Simulation summary

DFT (r2SCAN) gives the (Mo_W + Cl_Se) complex in 2H-tungsten diselenide (P6_3/mmc) (2H stacking, cell parameters taken from experiment, defect charge +1) a Bader atomic charge at a single Se site (distance to defect centre: 2.6 Å) of -0.51 e, a W Bader charge (mean of 2 atoms, 2.6 Å from defect centre) of 1.12 e, a Se Bader charge (mean of 2 atoms, 2.7 Å from defect centre) of -0.51 e, a W Bader charge (mean of 2 atoms, 3.5 Å from defect centre) of 1.08 e, a Se Bader charge (mean of 4 atoms, 3.5 Å from defect centre) of -0.52 e and a Se Bader charge (mean of 4 atoms, 4.2 Å from defect centre) of -0.52 e.